r2SCAN+rVV10 run on AlEt3 adsorbed on Si(100)-(2×1), with one H on each dimer atom, coverage 0.85 per nm², intact finished: sum of the net atomic Bader charges over the adsorbate = -0.01 e, vacuum level shift ΔE_vac due to adsorption = 0.20 eV
r2SCAN+rVV10 run on 1,2,4-triazole adsorbed on amorphous SiO2 with 4.1 OH per nm², coverage 0.69 per nm², intact (remark: distant slab atoms move, so it may depend on the cell's size; one small patch, and a learned potential made the glass; the surface is metastable, as it has a lower form) finished: sum of the net atomic Bader charges over the adsorbate = 0.07 e, vacuum level shift ΔE_vac due to adsorption = -0.15 eV
r2SCAN+rVV10 run on Ta(NtBu)(NEt2)3 adsorbed on a free sheet of graphene, coverage 0.68 per nm², intact finished: sum of the net atomic Bader charges over the adsorbate = 0.00 e, adsorption-induced work function change = -0.09 eV
r2SCAN+rVV10 run on atomic H/IrO2(110), clean surface, coverage 0.83 per nm² (remark: the thin slab distorts) finished: sum of the net atomic Bader charges over the adsorbate = 0.59 e, adsorption-induced work function change = -0.46 eV, magnitude of the net Hirshfeld spin moment on the adsorbate = 0.00 Bohr magnetons
r2SCAN+rVV10 run on atomic Cl adsorbed on hydroxylated wurtzite ZnO(10-10), with 3.0 terminal OH, 3.0 bridging OH and 3.0 H2O per nm², coverage 0.75 per nm² finished: sum of the net atomic Bader charges over the adsorbate = -0.47 e, vacuum level shift ΔE_vac due to adsorption = 0.29 eV, magnitude of the net Hirshfeld spin moment on the adsorbate = 0.39 Bohr magnetons
r2SCAN+rVV10 run on atomic S adsorbed on bare cubic TaN(100), distorted, coverage 0.65 per nm² (remark: the thin slab distorts; the surface is metastable, as it has a lower form) finished: sum of the net atomic Bader charges over the adsorbate = -0.83 e, adsorption-induced work function change = 0.51 eV, magnitude of the net Hirshfeld spin moment on the adsorbate = 0.00 Bohr magnetons
rev-vdW-DF2 run on SiClI2 adsorbed on Si-terminated TiSi(210) (axes b < c < a) (remark: some starts fell apart, so it may be short-lived) finished: Bader net charge Q_ads = -0.68 e, work function shift on adsorption at 1 adsorbate per 0.97 nm² = 0.38 eV, highest unscaled harmonic adsorbate frequency ω_max = 466 cm⁻¹
r2SCAN+rVV10 run on EtSH adsorbed on bare monoclinic WO3(001), coverage 0.92 per nm², intact finished: sum of the net atomic Bader charges over the adsorbate = 0.16 e, vacuum level shift ΔE_vac due to adsorption = -0.70 eV
r2SCAN+rVV10 run on Fe(CO)5 adsorbed on hydroxylated α-Al2O3(0001), with 15.3 bridging OH per nm², coverage 0.73 per nm², intact finished: sum of the net atomic Bader charges over the adsorbate = 0.00 e, vacuum level shift ΔE_vac due to adsorption = 0.19 eV
rev-vdW-DF2 run on SiH2Cl2 adsorbed on Si-terminated C54 TiSi2(111) with 8.8 × 10¹⁴ atoms/cm² of predeposited Si, 1.36 nm² cell finished: Bader net charge Q_ads = -0.05 e, work function change upon adsorption, ΔΦ = -0.14 eV, highest unscaled harmonic adsorbate frequency ω_max = 2213 cm⁻¹
r2SCAN+rVV10 run on W(NtBu)2(NMe2)2 adsorbed on TiN(111), with a full layer of NH in the places of the next N, coverage 0.68 per nm², intact (remark: an idealized termination) finished: sum of the net atomic Bader charges over the adsorbate = 0.00 e, adsorption-induced work function change = -0.02 eV
rev-vdW-DF2 run on MoF6 adsorbed on Mo(110) precovered with 10.7 F per nm², 1.12 nm² cell (remark: the layer rearranges into a higher form than its reference, and a lower one may exist; the layer has a lower arrangement that the search missed) finished: Bader net charge Q_ads = -1.11 e, work function change upon adsorption, ΔΦ = 0.70 eV, highest unscaled harmonic adsorbate frequency ω_max = 696 cm⁻¹
r2SCAN+rVV10 run on acetic acid adsorbed on amorphous HfO2 with 6.7 F per nm², coverage 0.84 per nm², intact (remark: one small patch, and a learned potential made the glass; the surface is metastable, as it has a lower form; at best metastable, as a reacted form is lower in r2SCAN+rVV10; a bond of the surface opens) finished: sum of the net atomic Bader charges over the adsorbate = 0.08 e, vacuum level shift ΔE_vac due to adsorption = -0.74 eV
rev-vdW-DF2 run on chain-C6 adsorbed on Al-terminated Al3Ti(110), chain-C6: a chain of bare carbon atoms finished: Bader net charge Q_ads = -5.11 e, work function shift on adsorption at 1 adsorbate per 1.4 nm² = -0.09 eV, highest unscaled harmonic adsorbate frequency ω_max = 1757 cm⁻¹
r2SCAN+rVV10 run on SiMe3(NHSiMe3) adsorbed on Ge(100)-(2×1), with one H on each dimer atom, coverage 0.78 per nm², intact finished: sum of the net atomic Bader charges over the adsorbate = -0.03 e, vacuum level shift ΔE_vac due to adsorption = -0.12 eV
r2SCAN+rVV10 run on thiophene adsorbed on bare W(110), coverage 0.88 per nm², intact (remark: at best metastable, as a reacted form is lower in r2SCAN+rVV10) finished: sum of the net atomic Bader charges over the adsorbate = -1.08 e, adsorption-induced work function change = -0.79 eV